Simulation summary

Q: What does DFT-HSE06 give for a two-dimensional crystal of MoSnTe₄?
A: The calculated band gap is 0.00 eV.

Task: estimate the DFT-PBE result for Ba3Al2Si2 in Immm (+1% biaxial strain in the (010) plane).
Answer: calculated band gap 0.00 eV